First-principles data

Task: estimate the DFT (r2SCAN) result for NH4CaCl3 (Pmc21).
Answer: conduction-band density-of-states effective mass 0.45 mₑ, effective density of states in the conduction band at room temperature 7.6e+18 per cm³, energy difference between the first and second conduction bands 0.49 eV, hole eff. mass 3.6 mₑ, valence band DOS mass 8.1 mₑ and N_v at room temperature 5.8e+20 per cm³

Q: What does r2SCAN+rVV10 give for Th2OsI2 (R-3m)?
A: The shortest Th–Os bond length is 2.85 Å and the shortest Th–I bond length is 3.34 Å.